a-InGaZnO4 cooled at a rate of 3 × 10¹² K/s, O atom (bonded to 2 In and 1 Ga at 1.86 to 2.17 Å), defect-free, quenched sample 8; r2SCAN meta-GGA (remark: such values missed their lab check; a learned potential made the glass); quadrupole coupling C_Q of ¹⁷O 5.45 MHz; field-gradient asymmetry η 0.07